Simulation summary

hybrid DFT (HSE06) run on dangling bond on nitrogen bridging two silicon atoms, with hydrogen introduced, near the interface of a Si₃N₄ film on (001)-oriented Si, 4.1 Å deep in a-Si₃N₄, measured from interface 2 (remark: one site in one model; a lower structure may be missing; not checked against measurements) finished: defect passivation energy with chemical potentials set by H₂ molecules (Fermi energy at Si midgap, negative if exothermic) = -1.49 eV
hybrid DFT (HSE06) run on defect complex of Ge_Ga and H near the interface of amorphous SiO₂ on amorphous InGaZnO₄, 2.5 Å deep in a-InGaZnO₄, measured from interface 1 (remark: one site in one model; not checked against measurements) finished: reaction energy of passivation with H₂ as the atomic reservoir, EF at midgap of amorphous InGaZnO₄ (negative if exothermic) = -1.61 eV
HISS run on defect complex of W_Ga and H near the interface of amorphous Al₂O₃ on amorphous InGa₃Zn₂O₈, 0.6 Å deep in a-InGa₃Zn₂O₈, measured from interface 1 (remark: one site in one model; includes a wider rearrangement of the stack; the passivant doesn't stay bonded at the defect; an unsure charge correction; not checked against measurements) finished: reaction energy of passivation with H₂ as the atomic reservoir, EF at midgap of amorphous InGa₃Zn₂O₈ (negative if exothermic) = -3.97 eV
HISS run on C dangling bond (backed by three Si) with added H near the interface of nitrided SiO2 on the polar faces of 4H-SiC, 1.0 Å into the 4H-SiC from interface 2, the C face, (000-1), of 4H-SiC against nitrided SiO2 (remark: one site in one model; a lower structure may be missing; the same calculation in HSE06 missed its lab check) finished: ΔEr for passivation at EF = (Ec + Ev)/2 of 4H-SiC (atoms exchanged with H₂ molecules, negative = exothermic) = -2.08 eV
HISS run on an In vacancy with added 3 H near the interface of amorphous HfO2 on amorphous In3GaZn2O8, 3.2 Å into the amorphous In3GaZn2O8 from interface 1 (remark: one site in one model; includes a wider rearrangement of the stack; not checked against measurements) finished: reaction energy of passivation with H₂ as the atomic reservoir, EF at midgap of amorphous In₃GaZn₂O₈ (negative if exothermic) = -6.93 eV
DFT (r2SCAN) run on O vacancy with added 2 H near the interface of orthorhombic Hf0.5Zr0.5O2(100) on amorphous SiO2, 0.7 Å from interface 1, on the orthorhombic Hf₀.₅Zr₀.₅O₂ side (remark: one site in one model; not checked against measurements) finished: passivation reaction energy (negative if exothermic) exchanging atoms with H2 molecules (Fermi level at mid-gap of orthorhombic Hf0.5Zr0.5O2) = -0.65 eV
hybrid DFT (HSE06) run on V_O–2H complex near the interface of a-Al₂O₃ on a-InGaZnO₄, 0.2 Å deep in a-InGaZnO₄, measured from interface 1 (remark: one site in one model; a lower structure may be missing; the passivant doesn't stay bonded at the defect; an unsure charge correction; its depth differs with its charge; not checked against measurements) finished: reaction energy of passivation with H₂ as the atomic reservoir, EF at midgap of amorphous InGaZnO₄ (negative if exothermic) = -3.06 eV
DFT (r2SCAN) run on W on In's site with added H near the interface of amorphous Al2O3 on amorphous In3GaZn2O8, 0.3 Å into the amorphous In3GaZn2O8 from interface 1 (remark: one site in one model; not checked against measurements) finished: reaction energy of passivation with H₂ as the atomic reservoir, EF at midgap of amorphous In₃GaZn₂O₈ (negative if exothermic) = -0.40 eV
hybrid DFT (HSE06) run on H-terminated Ge dangling bond (Ge2O≡Ge-H) near the Al₂O₃/Ge(001) interface, top interface Al₂O₃/Ge(001), no. 1, 0.8 Å on the Ge side (remark: one site in one model; a lower structure may be missing; not checked against measurements) finished: defect passivation energy with chemical potentials set by H₂ molecules (Fermi energy at Ge midgap, negative if exothermic) = -0.60 eV
hybrid DFT (HSE06) run on an O vacancy with added H near the interface of amorphous HfO2 on amorphous InGaZn4O7, 2.7 Å into the amorphous InGaZn4O7 from interface 1 (remark: one site in one model; includes a wider rearrangement of the stack; a lower structure may be missing; the passivant doesn't stay bonded at the defect; not checked against measurements) finished: reaction energy of passivation with H₂ as the atomic reservoir, EF at midgap of amorphous InGaZn₄O₇ (negative if exothermic) = -1.66 eV
hybrid DFT (HSE06) run on a Si dangling bond (backed by two N and one O) with added H near the interface of Si4O5N2 on Si(001), 4.1 Å into the amorphous Si4O5N2 from interface 1 (remark: one site in one model; a lower structure may be missing; not checked against measurements) finished: defect passivation energy with chemical potentials set by H₂ molecules (Fermi energy at Si midgap, negative if exothermic) = -0.70 eV
HISS run on V_O–2H complex near the interface of a-HfO₂ on a-In₂O₃, 2.0 Å deep in a-HfO₂, measured from interface 1 (remark: one site in one model; a lower structure may be missing; the passivant doesn't stay bonded at the defect; not checked against measurements) finished: reaction energy of passivation with H₂ as the atomic reservoir, EF at midgap of amorphous In₂O₃ (negative if exothermic) = -4.97 eV
DFT (r2SCAN) run on O vacancy with added 2 H near the interface of HfO2/SiO2 on Si0.75Ge0.25(001) strained to Si, a-SiO₂ region, distance d = 0.1 Å from interface 1, SiO₂ on the top Si₀.₇₅Ge₀.₂₅(001) face (remark: one site in one model; not checked against measurements) finished: E_pass (vs. H₂ molecules, EF at Si₀.₇₅Ge₀.₂₅ midgap, exothermic if negative) = -0.14 eV
HISS run on Se vacancy with added 2 H near the interface of amorphous HfO2 on monolayer WSe2, 1.6 Å from interface 1, on the WSe₂ monolayer side (remark: one site in one model; not checked against measurements) finished: passivation reaction energy (negative if exothermic) exchanging atoms with H2 molecules (Fermi level at mid-gap of monolayer WSe2) = -0.59 eV
hybrid DFT (HSE06) run on defect complex of W_Ga and H near the interface of amorphous HfO₂ on amorphous InGaZnO₄, 2.8 Å deep in a-InGaZnO₄, measured from interface 1 (remark: one site in one model; includes a wider rearrangement of the stack; an unsure charge correction; not checked against measurements) finished: reaction energy of passivation with H₂ as the atomic reservoir, EF at midgap of amorphous InGaZnO₄ (negative if exothermic) = -2.64 eV
DFT (r2SCAN) run on Ge dangling bond (backed by two Si and one Ge) with added H near the interface of SiO2 on relaxed Si0.75Ge0.25(001), 1.4 Å from interface 1 on the Si₀.₇₅Ge₀.₂₅ side (remark: one site in one model; a lower structure may be missing; the same calculation in HSE06 missed its lab check) finished: E_pass (vs. H₂ molecules, EF at Si₀.₇₅Ge₀.₂₅ midgap, exothermic if negative) = -0.74 eV
HISS run on defect complex of Al_Zn and H near the interface of amorphous Al₂O₃ on amorphous InGaZn₄O₇, 0.1 Å deep in a-InGaZn₄O₇, measured from interface 1 (remark: one site in one model; the passivant doesn't stay bonded at the defect; its depth differs with its charge; not checked against measurements) finished: reaction energy of passivation with H₂ as the atomic reservoir, EF at midgap of amorphous InGaZn₄O₇ (negative if exothermic) = -1.66 eV
DFT (r2SCAN) run on N dangling bond (backed by two Si and one Ga) with added H near the interface of Si3N4 on the polar faces of GaN, Ga-face (0001) GaN/a-Si₃N₄ interface 1, 1.4 Å into the Si₃N₄ (remark: one site in one model; a lower structure may be missing; not checked against measurements) finished: E_pass (vs. H₂ molecules, EF at GaN midgap, exothermic if negative) = -1.47 eV
DFT (r2SCAN) run on In_Si + H near the SiO₂/Si(001) interface, z = 3.6 Å into Si, with z = 0 at interface 1 (remark: one site in one model; not checked against measurements) finished: defect passivation energy with chemical potentials set by H₂ molecules (Fermi energy at Si midgap, negative if exothermic) = 0.23 eV
DFT (r2SCAN) run on Ge dangling bond (backed by three Ge) with added H near the interface of nitrided GeO2 on Ge(001), z = 0.9 Å into Ge, with z = 0 at interface 2 (remark: one site in one model; a lower structure may be missing; not checked against measurements) finished: defect passivation energy with chemical potentials set by H₂ molecules (Fermi energy at Ge midgap, negative if exothermic) = -0.31 eV
HISS run on Si₂N₂O on a Si(001) substrate, Si dangling bond (backed by three Si, a centre of the Pb family) with added H near the interface, z = 0.9 Å into Si, with z = 0 at interface 1 (remark: one site in one model; a lower structure may be missing; the same calculation in HSE06 missed its lab check) finished: defect passivation energy with chemical potentials set by H₂ molecules (Fermi energy at Si midgap, negative if exothermic) = -1.05 eV
HISS run on V_In + H near the interface of a-Al₂O₃ on bixbyite In₂O₃(001), at a depth of 3.7 Å from interface 1 in bixbyite In₂O₃ (remark: one site in one model; not checked against measurements) finished: reaction energy of defect passivation against H₂ molecules, with EF half the band gap below the conduction band edge of bixbyite-structured In₂O₃ (negative for an exothermic reaction) = -2.84 eV
HISS run on Ge dangling bond (backed by two Ge and one Si) with added H near the interface of SiO2 on relaxed Si0.25Ge0.75(001), 0.5 Å from interface 2 on the Si₀.₂₅Ge₀.₇₅ side (remark: one site in one model; a lower structure may be missing; the same calculation in HSE06 missed its lab check) finished: E_pass (vs. H₂ molecules, EF at Si₀.₂₅Ge₀.₇₅ midgap, exothermic if negative) = -1.00 eV
DFT (r2SCAN) run on N dangling bond (backed by three Ga) with added H near the interface of SiO2 on the polar faces of Al0.25Ga0.75N, 1.1 Å inside Al₀.₂₅Ga₀.₇₅N from interface 2, SiO₂/Al₀.₂₅Ga₀.₇₅N on the (0001̄) N face (remark: one site in one model; a lower structure may be missing; not checked against measurements) finished: E_pass (vs. H₂ molecules, EF at Al₀.₂₅Ga₀.₇₅N midgap, exothermic if negative) = -2.23 eV
hybrid DFT (HSE06) run on Si dangling bond (Si_3≡Si•) with added H near the HfO₂/Si(001) interface, top interface HfO₂/Si(001), no. 1, 0.6 Å on the Si side (remark: one site in one model; a lower structure may be missing; this method missed its lab check) finished: defect passivation energy with chemical potentials set by H₂ molecules (Fermi energy at Si midgap, negative if exothermic) = -1.02 eV
hybrid DFT (HSE06) run on Si dangling bond (backed by two Si and one O) with added H near the interface of La-doped HfO2/SiO2 on Si(001), 0.4 Å inside the Si from interface 4, where its bottom (001) surface meets SiO₂ (remark: one site in one model; a lower structure may be missing; this method missed its lab check) finished: defect passivation energy with chemical potentials set by H₂ molecules (Fermi energy at Si midgap, negative if exothermic) = -1.39 eV
HISS run on H-decorated O dangling bond at an Hf–O–Hf site near the interface of monolayer WS₂ capped with amorphous HfO₂, 1.2 Å deep in a-HfO₂, measured from interface 1 (remark: one site in one model; a lower structure may be missing; not checked against measurements) finished: passivation reaction energy (negative if exothermic) exchanging atoms with H2 molecules (Fermi level at mid-gap of monolayer WS2) = -1.93 eV
DFT (r2SCAN) run on O vacancy with added H near the interface of SiO2 on the polar faces of GaN, Ga-face (0001) GaN/a-SiO₂ interface 1, 0.7 Å into the SiO₂ (remark: one site in one model; not checked against measurements) finished: E_pass (vs. H₂ molecules, EF at GaN midgap, exothermic if negative) = -1.19 eV
HISS run on an O vacancy with added H near the interface of amorphous Al2O3 on amorphous SiO2, 1.2 Å into the amorphous Al2O3 from interface 1 (remark: one site in one model; a nearby site is lower; a lower state of another sort isn't counted; includes a wider rearrangement of the stack; a lower structure may be missing; not checked against measurements) finished: reaction energy of passivation with H₂ as the atomic reservoir, EF at midgap of amorphous Al₂O₃ (negative if exothermic) = -0.42 eV
DFT (r2SCAN) run on O vacancy with added 2 H near the interface of Al2O3 on Si(001), 0.2 Å into the amorphous Al2O3 from interface 1, the upper (001) face of Si against Al2O3 (remark: one site in one model; not checked against measurements) finished: defect passivation energy with chemical potentials set by H₂ molecules (Fermi energy at Si midgap, negative if exothermic) = -0.38 eV
HISS run on a regular Sn-Al bond with added H near the interface of amorphous Al2O3 on SnO(001), 0.7 Å into the SnO from interface 1 (remark: one site in one model; the passivant doesn't stay bonded at the defect; the defect moves or rebonds away from this site; not checked against measurements) finished: E_pass (vs. H₂ molecules, EF at SnO midgap, exothermic if negative) = 0.13 eV